{"compound": "Na2AgPO4", "space_group": "I-42m", "system": "neutral P vacancy, 32-atom cell", "method": "DD-r2SCANH", "remark": "doubtful", "calculated largest energy gap near the Fermi level [eV]": 2.990}
{"compound": "orthorhombic Cs2PtCl2Br2", "space_group": "Pmm2, #25", "system": "neutral Br-site vacancy, 28-atom cell", "method": "HSEsol", "calculated largest energy gap near the Fermi level [eV]": 2.390, "calculated highest occupied to lowest unoccupied eigenvalue gap [eV]": 2.390, "total spin moment ms of the cell [μB]": 1, "largest atomic spin magnetic moment [μB]": 0.579}